## dried a-SiO$_2$ slab with a free OH coverage of 1.4 nm⁻² and strained Si exposed at the surface, O atom (bonded to Ru, and to Si of the surface) of intact adsorbed RuO4, 0.69 nm⁻² coverage
PBEsol ΔSCF on r²SCAN+rVV10 geometries results
remark: its lab check passed, but had no case like this; one small patch, and a learned potential made the glass; the surface is metastable, as it has a lower form; less sure, as electrons probably drifted into a level that the hole pulls down
core-level O 1s binding energy (from the vacuum level of the adsorbate-free surface, calibrated to one measured line): 538.54 eV
core-level O 1s binding-energy shift (relative to the substrate's own line): 0.36 eV